Calculations on NbPd4Al5 (space group P4/mmm) with DFT-r2SCAN yield a unscreened plasma energy of free electrons of 5.34 eV, a least unscreened plasma energy over polarisations of 4.93 eV, a lowest plasmon of 18.30 eV, a plasmonic quality −ε1/ε2 at 633 nm of 0.63, a sunlight absorbed by an opaque piece of 36 % and a daylight through a 10 nm film of 39 %.
With DFT-r2SCAN, we obtain for CoZn (space group P4/nmm) a unscreened plasma energy of free electrons of 6.95 eV, a least unscreened plasma energy over polarisations of 6.40 eV, a lowest plasmon of 14.12 eV, a plasmonic quality −ε1/ε2 at 633 nm of 0.34, a sunlight absorbed by an opaque piece of 33 % and a daylight through a 10 nm film of 24 %.
Calculations on Mn2Zr (space group R-3m) with DFT-r2SCAN yield a unscreened plasma energy of free electrons of 3.31 eV, a lowest plasmon of 15.87 eV, a sunlight absorbed by an opaque piece of 43 %, a daylight through a 10 nm film of 22 %, a width of hyperbolic range of 0.00 eV and a mean interband ε2 from 800 to 2500 nm of 36.
Calculations on Au2RhZr (space group I-4m2) with DFT-r2SCAN yield a unscreened plasma energy of free electrons of 4.37 eV, a least unscreened plasma energy over polarisations of 4.10 eV, a lowest plasmon of 11.34 eV, an interband onset of 0.73 eV, a sunlight absorbed by an opaque piece of 47 % and a daylight through a 10 nm film of 14 %.
Calculations on BFe2Ga2La (space group P4/mmm) with DFT-r2SCAN yield a unscreened plasma energy of free electrons of 2.00 eV, a lowest plasmon of 14.43 eV, a sunlight absorbed by an opaque piece of 48 %, a daylight through a 10 nm film of 27 % and a mean interband ε2 from 800 to 2500 nm of 33.
With DFT-r2SCAN, we obtain for Sc2Zn2Sn (space group P4/mbm) a unscreened plasma energy of free electrons of 3.00 eV, a lowest plasmon of 13.98 eV, a plasmonic quality −ε1/ε2 at 633 nm of 0.01, a sunlight absorbed by an opaque piece of 45 %, a daylight through a 10 nm film of 24 % and a width of hyperbolic range of 0.00 eV.
Calculations on Heusler GaNbNi2 with DFT-r2SCAN yield a unscreened plasma energy of free electrons of 3.94 eV, a lowest plasmon of 16.87 eV, a sunlight absorbed by an opaque piece of 49 %, a daylight through a 10 nm film of 21 % and a mean interband ε2 from 800 to 2500 nm of 25.
With DFT-r2SCAN, we obtain for Y3PdIn3Ge2 (space group P-62m) a unscreened plasma energy of free electrons of 3.25 eV, a least unscreened plasma energy over polarisations of 2.98 eV, a lowest plasmon of 13.53 eV, a sunlight absorbed by an opaque piece of 47 %, a daylight through a 10 nm film of 21 % and a width of hyperbolic range of 0.00 eV.
Calculations on Si5Yb3 (space group P-62m) with DFT-r2SCAN yield a unscreened plasma energy of free electrons of 2.84 eV, a least unscreened plasma energy over polarisations of 2.64 eV, a lowest plasmon of 16.26 eV, a sunlight absorbed by an opaque piece of 47 %, a daylight through a 10 nm film of 22 % and a width of hyperbolic range of 0.00 eV.
With DFT-r2SCAN, we obtain for Au3Ca3Zn8 (space group Immm) a unscreened plasma energy of free electrons of 4.79 eV, a least unscreened plasma energy over polarisations of 4.48 eV, a lowest plasmon of 10.88 eV, a plasmonic quality −ε1/ε2 at 633 nm of 0.84, a sunlight absorbed by an opaque piece of 28 % and a daylight through a 10 nm film of 28 %.
With DFT-r2SCAN, we obtain for Be4CrIr (space group F-43m) a unscreened plasma energy of free electrons of 3.79 eV, a lowest plasmon of 7.16 eV, a sunlight absorbed by an opaque piece of 52 %, a daylight through a 10 nm film of 23 % and a mean interband ε2 from 800 to 2500 nm of 15.
Calculations on AgGa3Pd4Sr2 (space group P-4m2) with DFT-r2SCAN yield a unscreened plasma energy of free electrons of 4.75 eV, a least unscreened plasma energy over polarisations of 3.72 eV, a lowest plasmon of 11.00 eV, a plasmonic quality −ε1/ε2 at 633 nm of 0.99, a sunlight absorbed by an opaque piece of 31 % and a daylight through a 10 nm film of 43 %.
Calculations on La2NPd (space group Cmcm) with DFT-r2SCAN yield a unscreened plasma energy of free electrons of 3.59 eV, a least unscreened plasma energy over polarisations of 1.77 eV, a lowest plasmon of 10.89 eV, a plasmonic quality −ε1/ε2 at 633 nm of 0.03, a sunlight absorbed by an opaque piece of 51 % and a daylight through a 10 nm film of 44 %.
With r2SCAN+rVV10, we obtain for PdS4Se2V2 (space group C2/m) a unscreened plasma energy of free electrons of 2.10 eV, a least unscreened plasma energy over polarisations of 0.59 eV, a lowest plasmon of 7.36 eV, a sunlight absorbed by an opaque piece of 58 %, a daylight through a 10 nm film of 33 % and a width of hyperbolic range of 0.08 eV.
With DFT-r2SCAN, we obtain for Hf2Si4V3 (space group P21/c) a unscreened plasma energy of free electrons of 2.81 eV, a least unscreened plasma energy over polarisations of 2.60 eV, a lowest plasmon of 19.77 eV, a sunlight absorbed by an opaque piece of 46 %, a daylight through a 10 nm film of 27 % and a width of hyperbolic range of 0.00 eV.
Calculations on GaLa3Pt8 (space group R3m) with DFT-r2SCAN yield a unscreened plasma energy of free electrons of 3.01 eV, a least unscreened plasma energy over polarisations of 2.95 eV, a lowest plasmon of 12.03 eV, a sunlight absorbed by an opaque piece of 45 %, a daylight through a 10 nm film of 19 % and a width of hyperbolic range of 0.00 eV.
Calculations on CaRuSn2 (space group Cmcm) with DFT-r2SCAN yield a unscreened plasma energy of free electrons of 4.15 eV, a least unscreened plasma energy over polarisations of 2.78 eV, a lowest plasmon of 15.09 eV, a sunlight absorbed by an opaque piece of 47 %, a daylight through a 10 nm film of 34 % and a width of hyperbolic range of 0.00 eV.
Calculations on Au2SnSr2 (space group Immm) with DFT-r2SCAN yield a unscreened plasma energy of free electrons of 3.67 eV, a least unscreened plasma energy over polarisations of 1.91 eV, a lowest plasmon of 9.29 eV, a plasmonic quality −ε1/ε2 at 633 nm of 0.82, a sunlight absorbed by an opaque piece of 40 % and a daylight through a 10 nm film of 35 %.
With DFT-r2SCAN, we obtain for MgRhSc2 (space group Immm) a unscreened plasma energy of free electrons of 3.26 eV, a least unscreened plasma energy over polarisations of 2.95 eV, a lowest plasmon of 12.91 eV, a sunlight absorbed by an opaque piece of 45 %, a daylight through a 10 nm film of 28 % and a width of hyperbolic range of 0.00 eV.
With DFT-r2SCAN, we obtain for CaCo3Si2 (space group P6/mmm) a unscreened plasma energy of free electrons of 4.02 eV, a lowest plasmon of 18.27 eV, a plasmonic quality −ε1/ε2 at 633 nm of 0.42, a sunlight absorbed by an opaque piece of 41 %, a daylight through a 10 nm film of 37 % and a mean interband ε2 from 800 to 2500 nm of 36.
With DFT-r2SCAN, we obtain for ScZrCo2 (space group P4/mmm) a unscreened plasma energy of free electrons of 4.54 eV, a lowest plasmon of 14.04 eV, a sunlight absorbed by an opaque piece of 50 %, a daylight through a 10 nm film of 24 %, a width of hyperbolic range of 0.00 eV and a mean interband ε2 from 800 to 2500 nm of 13.
With DFT-r2SCAN, we obtain for Al3Ca2Rh (space group R-3m) a unscreened plasma energy of free electrons of 4.49 eV, a lowest plasmon of 13.66 eV, a plasmonic quality −ε1/ε2 at 633 nm of 0.43, a sunlight absorbed by an opaque piece of 36 %, a daylight through a 10 nm film of 32 % and a width of hyperbolic range of 0.00 eV.
With DFT-r2SCAN, we obtain for CaGaPdZn2 (space group Imm2) a unscreened plasma energy of free electrons of 6.09 eV, a least unscreened plasma energy over polarisations of 5.62 eV, a lowest plasmon of 12.59 eV, a plasmonic quality −ε1/ε2 at 633 nm of 1.1, a sunlight absorbed by an opaque piece of 26 % and a daylight through a 10 nm film of 35 %.
Calculations on CaGaSnSr (space group Amm2) with DFT-r2SCAN yield a unscreened plasma energy of free electrons of 2.34 eV, a least unscreened plasma energy over polarisations of 1.06 eV, a lowest plasmon of 11.48 eV, an interband onset of 0.40 eV, a sunlight absorbed by an opaque piece of 55 % and a daylight through a 10 nm film of 28 %.
Calculations on HfSb (space group P63/mmc) with DFT-r2SCAN yield a unscreened plasma energy of free electrons of 3.54 eV, a least unscreened plasma energy over polarisations of 2.62 eV, a lowest plasmon of 17.41 eV, a sunlight absorbed by an opaque piece of 52 %, a daylight through a 10 nm film of 33 % and a width of hyperbolic range of 0.00 eV.
With r2SCAN+rVV10, we obtain for Ag2Cl9PbRb3 (space group P-3m1) a unscreened plasma energy of free electrons of 1.81 eV, a least unscreened plasma energy over polarisations of 1.59 eV, a lowest plasmon of 1.98 eV, a width of clear window above plasmon of 0.00 eV, a plasmonic quality −ε1/ε2 at 633 nm of 0.07 and a sunlight absorbed by an opaque piece of 74 %.
With DFT-r2SCAN, we obtain for CoNiTi2 (space group P4/mmm) a unscreened plasma energy of free electrons of 4.24 eV, a least unscreened plasma energy over polarisations of 2.46 eV, a lowest plasmon of 8.29 eV, a sunlight absorbed by an opaque piece of 45 %, a daylight through a 10 nm film of 28 % and a width of hyperbolic range of 0.00 eV.
Calculations on Cu4Hf3Si4 (space group Immm) with DFT-r2SCAN yield a unscreened plasma energy of free electrons of 3.66 eV, a least unscreened plasma energy over polarisations of 3.29 eV, a lowest plasmon of 18.43 eV, a sunlight absorbed by an opaque piece of 48 %, a daylight through a 10 nm film of 21 % and a width of hyperbolic range of 0.00 eV.
Calculations on LiN (space group Immm) with DFT-r2SCAN yield a unscreened plasma energy of free electrons of 3.83 eV, a least unscreened plasma energy over polarisations of 2.16 eV, a lowest plasmon of 4.13 eV, an interband onset of 0.63 eV, a width of clear window above plasmon of 1.67 eV and a plasmonic quality −ε1/ε2 at 633 nm of 0.58.
With DFT-r2SCAN, we obtain for GaPtSb (space group F-43m) a unscreened plasma energy of free electrons of 5.61 eV, a lowest plasmon of 14.93 eV, a sunlight absorbed by an opaque piece of 42 %, a daylight through a 10 nm film of 22 % and a mean interband ε2 from 800 to 2500 nm of 24.
Calculations on Ag2AsBaSe4 (space group I222) with r2SCAN+rVV10 yield a unscreened plasma energy of free electrons of 1.85 eV, a least unscreened plasma energy over polarisations of 1.55 eV, a lowest plasmon of 0.57 eV, an interband onset of 0.70 eV, a width of clear window above plasmon of 0.13 eV and a sunlight absorbed by an opaque piece of 70 %.
Calculations on AgSiY2 (space group Amm2) with DFT-r2SCAN yield a unscreened plasma energy of free electrons of 2.58 eV, a least unscreened plasma energy over polarisations of 1.83 eV, a lowest plasmon of 13.30 eV, a plasmonic quality −ε1/ε2 at 633 nm of 0.02, a sunlight absorbed by an opaque piece of 50 % and a daylight through a 10 nm film of 31 %.